Simulation summary

hydroxylated bixbyite In2O3(111) surface with 3.4 bridging OH groups per nm², surface O atom (bonded to 3 In, and to Mg of the adsorbate; 0.4 Å below the adsorbate-free surface's top heavy atom) beside the adsorbed product of the step O-H* + MgCp2 → O-Mg(C5H5)* + CpH, surface coverage 0.56 nm⁻² | r2SCAN+rVV10 (remark: the product may have lower forms) | smallest bond length d(O–In): 2.14 Å | distance from O to its farthest bonded In neighbor: 2.29 Å | d(O–Mg_ads): 1.94 Å